Calculated properties

compound	symmetry	system	theory	remark	result
(010) CrPd₂Au₆ surface	C2/m, #12	thickness t = 7.9 Å	PBEsol	not the ground state	density of electronic states g(E) within roughly 0.2 eV on either side of the Fermi level 0.514 states/eV per atom; spin polarization near EF 33.22 %; maximum local spin moment 3.819 μB
Sc₄GeAs₂Se	P2/m, #10	-	SevenNet-0 (machine-learned potential)	-	E_f -1.34 eV/atom